DFT results

formula & symmetry & system & theory & remark & result \\
\hline
WReSe3Te & P3m1 & - & LDA & - & near-Fermi-level density of states (DOS, window half-width ≈ 0.2 eV) 0.405 states/eV per atom \\
V3TiCN3 & Pm-3m & - & GGA-PBEsol & - & near-Fermi-level density of states (DOS, window half-width ≈ 0.2 eV) 0.663 states/eV per atom; arithmetic mean of the Voigt and Reuss shear moduli 195.2 GPa; Hill-averaged Young's modulus 489.0 GPa; elastic constant C11 655.8 GPa; elastic constant C12 166.1 GPa; elastic constant C44 167.7 GPa \\
L12 AgPt3 & Pm-3m & -1.6% strain applied along the [001] axis & LAK & doubtful & near-Fermi-level density of states (DOS, window half-width ≈ 0.2 eV) 0.936 states/eV per atom \\
Ti2Ga & Immm & - & LDA & - & near-Fermi-level density of states (DOS, window half-width ≈ 0.2 eV) 0.760 states/eV per atom; average band velocity magnitude at EF 2.639 10⁵ m/s \\
InAuZr & P6_3mc & - & rev-vdW-DF2 & - & near-Fermi-level density of states (DOS, window half-width ≈ 0.2 eV) 0.306 states/eV per atom \\
WVNbTi & F-43m & +0.75% (001) biaxial strain & r²SCAN & - & near-Fermi-level density of states (DOS, window half-width ≈ 0.2 eV) 1.617 states/eV per atom; average band velocity magnitude at EF 3.823 10⁵ m/s; strain energy per atom 1.362 meV per atom; average in-plane normal stress (+ tensile, − compressive) 1.851 GPa \\
NiPtRu2 & Pmm2 & - & GGA-PBEsol & - & near-Fermi-level density of states (DOS, window half-width ≈ 0.2 eV) 1.032 states/eV per atom; average band velocity magnitude at EF 3.649 10⁵ m/s; arithmetic mean of the Voigt and Reuss shear moduli 162.5 GPa; Hill-averaged Young's modulus 413.0 GPa; unscreened plasma energy averaged over polarisation directions 6.083 eV; direction-averaged ρλ 6.221 10⁻¹⁶ Ω m² \\
CuAgSc2 & Cmcm & - & HSE & - & near-Fermi-level density of states (DOS, window half-width ≈ 0.2 eV) 0.530 states/eV per atom \\
AlRh2Ta & I4/mmm & - & optPBE-vdW & - & near-Fermi-level density of states (DOS, window half-width ≈ 0.2 eV) 0.468 states/eV per atom; average band velocity magnitude at EF 3.592 10⁵ m/s; unscreened plasma energy averaged over polarisation directions 3.675 eV; free-carrier plasma energy in the ab plane 3.013 eV; intraband plasma energy for polarisation parallel to the c axis 4.728 eV; direction-averaged ρλ 17.66 10⁻¹⁶ Ω m² \\
Zn4SrSi3 & P4/mmm & - & mBEEF & - & near-Fermi-level density of states (DOS, window half-width ≈ 0.2 eV) 0.211 states/eV per atom \\
Rh2Sr2GeSi & P4mm & - & revTPSS & - & near-Fermi-level density of states (DOS, window half-width ≈ 0.2 eV) 0.534 states/eV per atom \\
lutetium nickel borocarbide (LuNi2B2C) & I4/mmm & [001] axis strained by +1.5%, remaining dimensions unchanged & LDA & - & near-Fermi-level density of states (DOS, window half-width ≈ 0.2 eV) 0.502 states/eV per atom; strain energy per atom 2.137 meV per atom; uniaxial tensile stress (negative in compression) 5.272 GPa \\
Ti3Au & I4/mmm & on the lattice of Ti3Cu & rev-vdW-DF2 & - & near-Fermi-level density of states (DOS, window half-width ≈ 0.2 eV) 1.314 states/eV per atom \\
Bi4GaIn3 & P-4m2 & - & r2SCAN+SOC & - & near-Fermi-level density of states (DOS, window half-width ≈ 0.2 eV) 0.129 states/eV per atom \\
V3Zr3N4 & R32 & - & SG4 & - & near-Fermi-level density of states (DOS, window half-width ≈ 0.2 eV) 0.588 states/eV per atom \\
famatinite Cu3SbS4 & - & - & WC & - & near-Fermi-level density of states (DOS, window half-width ≈ 0.2 eV) 0.203 states/eV per atom \\